Computed values

(100) tetragonal LuRu2Si2 surface (I4/mmm), d_slab = 8.3 Å
functional: r2SCAN
WF: 4.54 eV